Calculated properties

Within evGW0@r²SCAN, Sb7O5F11 in C2 (at 7.5 GPa) is found to have a theoretical band gap of 5.5 eV.
Within DFT-r2SCAN, Ge1 La2 Lu2 O1 Si1 in I4mm, tetragonal is found to have a volume of 23 Å³/atom.